At the WC level, Nb3WO8 in P2/m (under 20 GPa pressure) shows an electronic density of states near the Fermi level (within about 0.4 eV) of 0.396 states/eV per atom.
According to revTPSS, TaWRu3Co3 in P4mm (-0.75% equibiaxial strain in (001)) has an average volume per atom of 12.7 A^3/atom.